Simulation summary

r2SCAN+rVV10 run on a rearranged form of amorphous Si3N4 with F and NH, after adsorbing 3.4 HF per nm², 1.16 nm² cell (remark: a rebuilt layer, which a real surface needn't reach; from a provisional projection; one patch of a glass that a learned potential made) finished: average ICOHP of the H-N bonds for added H coordinated to 1 N = -8.93 eV, ICOBI-derived mean bond order of H–N bonds formed by added H having 1 N in the first coordination shell = 0.83